DFT results

Compound & System & Theory & Remark & Thermodynamic threshold (T = 0 K) [eV] \\
\hline
the gas-phase ion-pair formation e⁻ + FeCp(NH2) → FeCp⁺ + NH2⁻ + e⁻ & - & PBE0-D3(BJ)//ωB97X-D3(BJ) & not checked against measurements & 9.61 \\
gas-phase dissociative ionization e⁻ + MoCl2(OEt) → MoCl2 + OEt⁺ (rearranged) + 2 e⁻ & - & B2GP-PLYP-D3(BJ)//ωB97X-D3(BJ) & not checked against measurements & 10.29 \\
dissociative ionization of gaseous Zr(NCO)$_{4}$ to Zr(NCO)$_{3}$⁺ + NCO + 2e⁻ by electron impact & - & r2SCAN-D4//ωB97X-D3(BJ) & not checked against measurements & 12.25 \\
gas-phase dissociative ionization e⁻ + HfCp(NMe2)2 → HfCp(NMe2) + NMe2⁺ + 2 e⁻ & - & r2SCAN-D4//ωB97X-D3(BJ) & not checked against measurements; a ground state's spin is unsure; the ion is taken intact, though it has a lower isomer & 12.52 \\
I⁻ formation from gas-phase PI by electron attachment with loss of atomic P & - & r2SCAN-D4//ωB97X-D3(BJ) & not checked against measurements & -0.66 \\
gas-phase dissociative ionization e⁻ + NtBu → tBu + N⁺ + 2 e⁻ & parent molecule: tert-butylnitrene & ωB97M-V//ωB97X-D3(BJ) & not checked against measurements & 17.64 \\
gas-phase dissociative electron attachment e⁻ + ZnCl(OMe) → ZnCl⁻ + OCH3 & - & PBE0-D3(BJ)//ωB97X-D3(BJ) & not checked against measurements & 1.19 \\
gas-phase dissociative electron attachment e⁻ + SnCl2(NCMe) → SnCl(NCMe)⁻ (as loosely held pieces) + Cl & NCMe: acetonitrile & ωB97M-V//ωB97X-D3(BJ) & not checked against measurements & 2.76 \\
gas-phase dissociative ionization e⁻ + BeMe → Be + CH3⁺ + 2 e⁻ & - & PBE0-D3(BJ)//ωB97X-D3(BJ) & not checked against measurements & 12.37 \\
the gas-phase dissociative electron attachment e⁻ + Mo(CO)3 → Mo(CO)2⁻ + CO & - & ωB97M-V//ωB97X-D3(BJ) & not checked against measurements & 1.28 \\
gas-phase ion-pair formation e⁻ + Nb(O)Me2 → NbMe2⁺ + O⁻ + e⁻ & - & ωB97M-V//ωB97X-D3(BJ) & not checked against measurements; unsure, as CCSD(T) disagrees & 12.83 \\
gas-phase dissociative electron attachment e⁻ + RuCp(CO) → Ru(CO) + Cp⁻ & - & PBE0-D3(BJ)//ωB97X-D3(BJ) & not checked against measurements & 1.74 \\
capture of a free electron by vapor-phase W(C$_{2}$H$_{4}$)(CO)$_{4}$ with dissociation to W(CO)$_{4}$⁻ + C$_{2}$H$_{4}$ & - & PBE0-D3(BJ)//ωB97X-D3(BJ) & not checked against measurements & -0.22 \\
the gas-phase dissociative ionization e⁻ + La(OMe) → La + OCH3⁺ (rearranged) + 2 e⁻ & - & CCSD(T)//ωB97X-D3(BJ) & not checked against measurements; spin-contaminated; an atom's spin-orbit lowering may be too small & 12.19 \\
gas-phase dissociative ionization e⁻ + SiCl(OEt) → Si(OEt)⁺ + Cl + 2 e⁻ & - & ωB97M-V//ωB97X-D3(BJ) & not checked against measurements & 10.67 \\
gas-phase dissociative ionization e⁻ + SiF2(OtBu) → SiF(OtBu)⁺ + F + 2 e⁻ & - & r2SCAN-D4//ωB97X-D3(BJ) & not checked against measurements & 13.53 \\
gas-phase dissociative ionization e⁻ + SnH2(tBu) → SnH(tBu)⁺ + H + 2 e⁻ & - & ωB97M-V//ωB97X-D3(BJ) & not checked against measurements & 9.45 \\
dissociative (e,2e) reaction of gas-phase MoH$_{2}$ leading to neutral MoH and the H⁺ ion & - & B2GP-PLYP-D3(BJ)//ωB97X-D3(BJ) & not checked against measurements & 15.92 \\
gas-phase ion-pair formation e⁻ + Rh(Me-amd)(CO)2 → Rh(Me-amd)(CO)⁻ + CO⁺ + e⁻ & Me-amd: N,N'-dimethylacetamidinato & ωB97M-V//ωB97X-D3(BJ) & not checked against measurements & 15.18 \\
gas-phase dissociative electron attachment e⁻ + BMe2(NHtBu) → BMe2⁻ + NHtBu & - & r2SCAN-D4//ωB97X-D3(BJ) & not checked against measurements & 5.28 \\
gas-phase ion-pair formation e⁻ + Si(OMe)3(StBu) → Si(OMe)2(StBu)⁺ + OCH3⁻ + e⁻ & - & r2SCAN-D4//ωB97X-D3(BJ) & not checked against measurements & 9.27 \\
electron-impact ion-pair formation from gas-phase IrCl(CO) producing IrCl⁻ and CO⁺ & - & B2GP-PLYP-D3(BJ)//ωB97X-D3(BJ) & not checked against measurements; a ground state's spin is unsure & 14.88 \\
the gas-phase dissociative ionization e⁻ + Ir(OMe) → Ir⁺ + OCH3 + 2 e⁻ & - & ωB97M-V//ωB97X-D3(BJ) & not checked against measurements; a ground state's spin is unsure & 11.65 \\
gas-phase dissociative electron attachment e⁻ + PH2(SiMe3) → PH2⁻ + SiMe3 & - & PBE0-D3(BJ)//ωB97X-D3(BJ) & not checked against measurements & 1.99 \\
gas-phase dissociative ionization e⁻ + nBuNH2 → NH2CH2CH2⁺ (rearranged) + C2H5 + 2 e⁻ & parent molecule: butylamine & B2GP-PLYP-D3(BJ)//ωB97X-D3(BJ) & this method's mean absolute error is over its lab check's limit & 8.83 \\
capture of a free electron by vapor-phase B(SH)$_{2}$ with dissociation to B(SH)⁻ + SH & - & r2SCAN-D4//ωB97X-D3(BJ) & not checked against measurements & 3.07 \\
gas-phase ion-pair formation e⁻ + GeH3(NEtMe) → GeH2(NEtMe)⁺ + H⁻ + e⁻ & - & B2GP-PLYP-D3(BJ)//ωB97X-D3(BJ) & not checked against measurements & 9.06 \\
gas-phase dissociative electron attachment e⁻ + Zn(allyl)Cl → ZnCl⁻ + allyl & - & PBE0-D3(BJ)//ωB97X-D3(BJ) & not checked against measurements & 0.29 \\
the gas-phase dissociative electron attachment e⁻ + SnMe3Br → SnMe3⁻ + Br & - & PBE0-D3(BJ)//ωB97X-D3(BJ) & not checked against measurements & 2.23 \\
gas-phase dissociative ionization e⁻ + MoCl4(NEtMe) → MoCl4 + NEtMe⁺ (rearranged) + 2 e⁻ & - & B2GP-PLYP-D3(BJ)//ωB97X-D3(BJ) & not checked against measurements & 7.29 \\
gas-phase dissociative electron attachment e⁻ + Ta(NtBu)(NMe2)2 → Ta(NtBu)(NMe2) + NMe2⁻ & - & r2SCAN-D4//ωB97X-D3(BJ) & not checked against measurements & 3.53 \\
electron-attachment-induced cleavage of vapor-phase SiClBr$_{2}$I into neutral SiClBrI and the atomic bromine anion & - & B2GP-PLYP-D3(BJ)//ωB97X-D3(BJ) & not checked against measurements & 0.46 \\